First-principles data

| formula | space group | system | theory | remark | result |
|---|---|---|---|---|---|
| clean W(110) surface | - | C atom (in C5O5W; bonded to O and W; one of 3 alike) of the adsorbed product of the step W(CO)6 → W(CO)5* + CO*, surface coverage 0.88 nm⁻² | r2SCAN ΔSCF on r2SCAN+rVV10 geometries | its lab check passed, but had no case like this; the product may have lower forms | binding energy of the C 1s photoemission line (zero at the Fermi level, calibrated using one measured line) 285.95 eV |
| the gas-phase abstraction SiH3CH3 + OH → SiH3CH2 + H2O | - | - | PBE0-D3(BJ)//ωB97X-D3(BJ) | - | reaction enthalpy ΔH_r (298 K) -65.7 kJ mol⁻¹ |
| GaAl7N8 | Cm | Sn on Al's site, an ordered alloy, on the 4b site with 4 N neighbours at a mean 1.89 Å | DD-RSH-CAM | this method missed its lab check | transition level (+1/-1) above E_v 5.04 eV; transition level (+1/-1) below E_c 0.94 eV |
| H_O in a-InGaZnO4 (cooling rate 3 K/ps) | - | per-site values, averaged | DD-PBE0 | a learned potential made the glass; not checked against measurements; in r2SCAN it would probably ionise first at some sites | easiest single-hop barrier for hydrogen migration among the metal cations, charge state +1 1.75 eV; ΔE‡ of the lowest-barrier hop from H on metal to hydroxyl, defect charge +1 1.39 eV |
| MoBr2 adsorbed on Si-terminated tetragonal MoSi2(112) precovered with 12.1 O per nm² | - | 1.24 nm² cell | optB88-vdW//rev-vdW-DF2 | the same calculation in rev-vdW-DF2 missed its lab check on clean surfaces; the surface itself rearranges; a bond is so stretched that an adsorbate may be little more than its pieces; the layer has a lower arrangement that the search missed; may include a further rebuilding of the surface | E_f [reference phases: Mo(s), HBr(g), H2(g)] -1.36 eV; adsorption energy relative to that on the clean surface (positive = destabilized) 1.79 eV |
| NiSi(010) in the MnP structure with 4.4 × 10^14 O atoms/cm², deposited at random and then annealed | - | average of 2 samples, 114 Å² surface supercell | r2SCAN + Boltzmann transport | this method missed its lab check on pure metals | complement of the specularity parameter, 1 - p (0 for specular scattering) 0.874; direction-averaged (ρ − ρ_bulk)·d per surface of a thick film 18.94 μΩ cm nm; Δρ·d per surface, thick-film limit, I ∥ [100] 15.24 μΩ cm nm; Δρ·d per surface, thick-film limit, I ∥ [001] 22.65 μΩ cm nm |
| Si2N2O | Cmc21 | vacancy of N next to a vacancy of Si, charge +1, spin 1, about C1 symmetry, nucleus: Si with 2 O at 1.63 to 1.64 Å and 2 N at 1.72 to 1.93 Å, part of the defect, 3.31 Å from the atom with the most spin | PBEsol on HSE06 geometries | the isotropic part lacks core polarization | ²⁹Si isotropic hf coupling (A_xx + A_yy + A_zz)/3 -9.11 MHz; ²⁹Si anisotropic hyperfine parameter b (with A∥ = a + 2b) -1.57 MHz |
| adsorbed BH3 on Rh(111) with preadsorbed Cl at 6.0 atoms/nm² | - | slab cell with a surface area of 1.01 nm² | rev-vdW-DF2 | - | smallest bond length between B of the adsorbate and Rh of the surface 2.15 Å; smallest bond length between H of the adsorbate and Rh of the surface 1.66 Å; max. B-H bond length (adsorbate) 1.44 Å |
| amorphous InGaZnO_x (In/Ga/Zn molar ratio 1/3/2) | - | Zn atom (neighbours O at 1.88, 1.92 and 2.03 Å; nearest metal Ga at 2.85 Å; 2.11 Å from the defect) at an O vacancy (charge +1; the missing O was bonded to 2 In and 2 Zn; nearest metals In at 2.0 Å, Zn at 2.1 Å, Zn at 2.3 Å, In at 2.8 Å and Zn at 3.2 Å) | r2SCAN meta-GGA | a learned potential made the glass; this form is never the stable one in HSE06 | s-orbital spin population in the atom's PAW sphere 0.012 electrons; p-projected spin density integrated over the atomic PAW sphere 0.016 electrons; d-projected spin population within the atomic PAW sphere 0.010 electrons |
| Al(EtCp)I adsorbed on Al/Ir-terminated IrAl(110) | - | - | optB88-vdW//rev-vdW-DF2 | the same calculation in rev-vdW-DF2 missed its lab check; some starts fell apart, so it may be short-lived | ΔE_form (ref. Al(s), CH4(g), HI(g), H2(g)) 2.69 eV |
| gas-phase dissociation TiCl3(OiPr) → TiCl3 + OiPr | - | - | B2GP-PLYP-D3(BJ)//ωB97X-D3(BJ) | not checked against measurements | bond dissociation energy D_0 4.45 eV |
| clean Cu(111) surface | - | reaction SiH3(nBu) → C4H11Si* + H* (by C-H scission; SiH3(nBu) = butylsilane), in-plane cell area 0.88 nm² | r2SCAN+rVV10 | not checked against measurements | reaction energy with the products still adsorbed and the surface annealed, referenced to the separated reactants -0.41 eV |
| clean TiN(100) vs. amorphous Si3N4 (4.3 NH2/nm², 4.3 NH/nm²) | - | initial uptake of tricarbonyl(trimethylenemethane)ruthenium after the inhibitor aniline (100 Pa; a full layer wherever it stays), precursor supplied at 10 Pa | transition-state theory on r2SCAN+rVV10 (no better than guessing on published processes) | this method missed its lab check on sticking probabilities; first steps on ideal surfaces, not a film's selectivity; one patch of a glass that a learned potential made; the limits are for a further step that takes 1 s or no time; the slab has a lower form; this approach missed its lab check on selectivity; uptake on TiN(100) is rough | lower bound of log10 of the TiN(100)-to-Si3N4 uptake-rate ratio at 150 °C -46.6; lower bound of log10 of the TiN(100)-to-Si3N4 uptake-rate ratio at 250 °C -38.1; lower bound of log10 of the TiN(100)-to-Si3N4 uptake-rate ratio at 350 °C -32.2; log10(r_TiN(100)/r_Si3N4) upper bound (150 °C) -42.6; log10(r_TiN(100)/r_Si3N4) upper bound (250 °C) -33.0; log10(r_TiN(100)/r_Si3N4) upper bound (350 °C) -28.1 |
| gaseous InMe(tBu) | - | name: (tert-butyl)(methyl)indium | ωB97X-D3(BJ) | - | center-to-ligand d_min(In–C) 2.192 Å; maximum In–C distance (central atom to ligand) 2.240 Å; ∠C–In–C 114 deg |
| tetragonal (P42/nmc) Hf0.5Zr0.5O2 with N on 1.56% of the anion sites and F on 1.56% of the anion sites | - | stress-free, one quasi-random Hf16Zr16O62NF cell | r2SCAN+rVV10 | - | density ρ 8.297 g cm⁻³; effective polar vibrational mode frequency 175 cm-1 |
| tetragonal (P42/nmc) ZrO2:La,F with La at a cation-site fraction of 12.5% and F at an anion-site fraction of 6.25% | - | zero external stress, random alloy modelled by one Zr28La4O60F4 SQS | r2SCAN+rVV10 | the tetragonal cell is distorted, and is tetragonal only on average | density ρ 6.101 g cm⁻³; effective polar vibrational mode frequency 234 cm-1 |
| O-vacancy defect near the interface of an amorphous HfO2 film on amorphous InGaZn4O7 | - | distance from interface 1 into the amorphous HfO2: 5.4 Å | r2SCAN meta-GGA | one site in one model; shallow levels aren't counted; the defect moves or rebonds away from this site; a lower structure may be missing | thermodynamically stable charge state for all Fermi levels in the gap of amorphous InGaZn4O7 2 e |
| gas-phase DEA reaction GeHCl2 + e⁻ → GeHCl⁻ + Cl | - | - | ωB97M-V//ωB97X-D3(BJ) | not checked against measurements | thermochemical threshold at 0 K 1.29 eV |
| gas-phase dissociative ionization e⁻ + SiPh(OMe) → Si(OMe)⁺ + Ph + 2 e⁻ | - | - | B2GP-PLYP-D3(BJ)//ωB97X-D3(BJ) | not checked against measurements | thermochemical threshold at 0 K 9.87 eV |
| self-trapped hole center in the peroxide configuration (q = +2) in amorphous In-Ga-Zn oxide (2:1:2 cation ratio) | - | on atoms within a few Å of an O site at the VBM, initially bonded to In (2.02 Å), In (2.08 Å) and Zn (2.14 Å) | DD-PBE0 | a learned potential made the glass; not checked against measurements, and a related check on crystals missed; one site in one model; includes a lasting rearrangement of the glass | transition level (+2/0) below E_c 1.80 eV; transition level (+2/0) above E_v 1.29 eV |
| T-phase (P4mm) PbTiO3 (001) layer between two grounded Pt (001) contacts | - | 25 cation planes thick, ending in PbO, fcc Pt strained to fit the film, abrupt single-domain model, at the interface that the polarization points away from | r2SCAN+rVV10 | not checked against measurements | distance along the interface normal from the film's last cations to the 1st electrode layer 2.60 Å; first-layer buckling of the electrode 0.29 Å; Bader charge per unit area of the electrode half nearer the interface 0.89 e/nm²; mean Bader charge on the outermost oxygen atoms of the film -1.06 e; furthest extent of the film's oxygen beyond its last cation layer towards the electrode 0.47 Å |
| surface step SiH2OC(CH3)(CHC(CH3)(O))* → SiHOC(CH3)(CHC(CH3)(O))* + H* on the Co/Si-terminated CoSi2(110) surface | - | - | r2SCAN+rVV10//rev-vdW-DF2 | the same calculation in rev-vdW-DF2 missed its lab check | activation barrier relative to the adsorbed reactant 0.14 eV |
| HfF4(100) | - | reaction Hf* + 4 F* + 3 HCOOH(g) → Hf vacancy + HfF(HCOO)3(g) + 3 HF(g) at a top Hf atom (originally bonded to 6 F), 1.52 nm² cell | rev-vdW-DF2//r2SCAN+rVV10 | r2SCAN+rVV10 missed its lab check on which materials etch | overall ΔE per removed atom 3.31 eV |
| bare Mo(110) surface | - | ordered monolayer of the carboxylic acid C12H24O3 (R-COOH → RCOO* + ½ H2, R = 11-hydroxyundecyl), packing density 3.58 molecules/nm², 1 per supercell | BEEF-vdW on rev-vdW-DF2 geometries | not checked against measurements; a carboxylate has bent over, and binds through its carbon too | ΔE_rxn per molecule (vs uncoated surface + gas, negative if favourable) -2.58 eV |
| a free-standing (100) film of 6 cation layers cut from cubic (fluorite, Fm-3m) CeO2 | - | bare | r2SCAN+rVV10 | the same calculation in HSE06 missed its lab check; the k-mesh can miss a band edge | ionization energy from the bulk VBM averaged over both surfaces 7.57 eV |
| bixbyite In2O3 | - | point defect Ga_In, charge +1, spin 1/2, on the In site with 6 O at a mean 2.18 Å, about C1 symmetry, nucleus: In with 5 O at 2.09 to 2.19 Å, 2.54 Å from the atom with the most spin | r2SCAN on HSE06 geometries | the isotropic part lacks core polarization | A_iso(¹¹⁵In) -200 MHz; axial hyperfine parameter b for indium-115 (with A∥ = a + 2b) -1.71 MHz |
| MgAl2O4 spinel | Fd-3m | interstitial Cl | DD-RSH-CAM | a lower state may be missing; a further charge may be stable; the guest may have taken a host atom's site; this method missed its lab check | lowest value of q among the stable charge states -1 e |
| IrSi | Pnma | randomly placed interstitial O atoms, c = 12.0/100 per lattice site | DFT (PBEsol) | a cell changed shape, which a film might not allow | smallest nearest-neighbour separation between oxygen atoms 2.95 Å; smallest separation between any oxygen atom and its nearest iridium neighbour 2.06 Å; smallest separation between any oxygen atom and its nearest silicon neighbour 1.65 Å; smallest nearest-neighbour separation between iridium atoms 2.62 Å; smallest separation between any iridium atom and its nearest silicon neighbour 2.23 Å; smallest nearest-neighbour separation between silicon atoms 2.44 Å |
| c-BAs | - | point defect Se_As, charge state +1, free-carrier scattering neglected | r2SCAN + T-matrix and Boltzmann transport | this method missed its lab check on dopants that give free carriers | lattice heat conductivity for 1 × 10¹⁷ defects per cubic centimetre at 300 K 1450 W/m·K; phonon heat conductivity for 1 × 10¹⁸ defects per cubic centimetre at 300 K 1430 W/m·K; lattice thermal conductivity at 300 K for a defect concentration of 1 × 10¹⁹ cm⁻³ 1280 W/m·K; lattice thermal conductivity at 300 K for a defect concentration of 1 × 10²⁰ cm⁻³ 704 W/m·K; 300 K lattice thermal conductivity at a defect density of 1E21 cm-3 231 W/m·K |
| gaseous Zr(NMe2) | - | name: (dimethylamido)zirconium | ωB97M-V without VV10//ωB97X-D3(BJ) | not checked against measurements; a ground state's spin is unsure | mean electronic polarisability at zero frequency 22.6 Å³ |
| reactant adduct in the vapor-phase protolysis step Al(CH3)2Cl + H2O2 → Al(CH3)2(OOH) + HCl | - | total electron spin 0 | ωB97X-D3(BJ) | - | d(H–Cl) for the bond formed by the reaction 2.21 Å; Mayer bond order of the new H–Cl bond made by the reaction 0.11 |
| O at the coincidence interface of Ru(0001) with β-Si3N4(0001) | - | substituting on the most compressed Ru site, one solute atom per 1.58 nm², matched at 25:3 surface cells, rotated by 30°, Si3N4 strained by 2.6% and 2.6% | r2SCAN meta-GGA | not checked against measurements; an idealized interface, with no sites tried inside the Si3N4 | segregation energy with respect to the interstitial solute in bulk Ru (negative if bound) -0.94 eV |